formula  system  theory  remark  E(-2/-3) − EV, with EV of Al0.25Ga0.75As [eV]  conduction band minimum of Al0.25Ga0.75As minus the (-2/-3) charge transition level [eV]
an As vacancy near the interface of pseudomorphic Al0.25Ga0.75As on GaAs(001)  3.5 Å into the GaAs from interface 1, at a site bonded to 4 Ga  HSE06  one site in one model; a metastable level; the defect moves or rebonds away from this site; not converged with the cell's size; this method missed its lab check  0.86  0.71